Calculated properties

the reaction MoCl2* + H* → MoCl* + HCl* on Mo(111) / harmonic transition-state theory on optB88-vdW//rev-vdW-DF2 (remark: the same calculation in rev-vdW-DF2 missed its lab check on barriers; only an estimate, as no saddle converged; a reactant or product has no intact minimum) / log10 of the site-normalized forward rate constant in s⁻¹ at unit coverages, 200 °C: -19.4 / log10 of the site-normalized forward rate constant in s⁻¹ at unit coverages, 300 °C: -13.6 / log10 of the site-normalized forward rate constant in s⁻¹ at unit coverages, 400 °C: -9.5